First-principles data

We ran r2SCAN on the Sc(Hf)–C(O) center in ferroelectric orthorhombic HfO2 (lowest-energy configuration for each charge state) (remark: not checked against measurements) and found that its lowest principal value of the elastic dipole (positive if it expands the crystal) (charge +3, Fermi level at the valence band top) is 3.9 eV, its middle principal value of the elastic dipole (positive if it expands the crystal) (charge +3, Fermi level at the valence band top) is 12.5 eV and its highest principal value of the elastic dipole (positive if it expands the crystal) (charge +3, Fermi level at the valence band top) is 17.4 eV.